Calculated properties

Compound & Symmetry & Functional & V/N [Å3/atom] \\
\hline
BaSrAt4 & Pm & r²SCAN+rVV10 & 48 \\
ZnPH & Pmn21 & r2SCAN & 18 \\